elementary step H2O* + Cl* → HCl* + OH* on HfSi(210) with Si termination (b < c < a setting) | r²SCAN+rVV10//rev-vdW-DF2 (remark: the same calculation in rev-vdW-DF2 missed its lab check; freeing the products takes more than this barrier; no saddle was found on the path; a reactant or product has no intact minimum) | forward barrier on the proposed reaction coordinate, measured from the reactants adsorbed apart from each other: 1.29 eV
surface reaction MoO2Cl2(ads) + SiI3(ads) → MoO2Cl(ads) + SiClI3(ads) on Si-terminated Mo5Si3(110) | optB88-vdW//rev-vdW-DF2 (remark: the same calculation in rev-vdW-DF2 missed its lab check; close to its periodic image, so may depend on the cell's size; the barrier may be far too high, as the top wasn't joined to the reactant; no saddle, as the path falls straight to the products) | forward barrier on the proposed reaction coordinate, measured from the reactants adsorbed apart from each other: 0.34 eV
the reaction ZrCpCl3* + AlCl2* → ZrCpCl2* + AlCl3* on Al-terminated D023-ZrAl3(110) | RPBE//rev-vdW-DF2 (remark: no saddle was found on the path) | forward barrier on the proposed reaction coordinate, measured from the reactants adsorbed apart from each other: 0.25 eV
surface reaction H2O(ads) + F(ads) → HF(ads) + OH(ads) on Rh(100) | rev-vdW-DF2 (remark: this method missed its lab check; a lower minimum lies just before the saddle; no saddle was found on the path; the top lies below the separated reactants or products) | forward barrier on the proposed reaction coordinate, measured from the reactants adsorbed apart from each other: 0.13 eV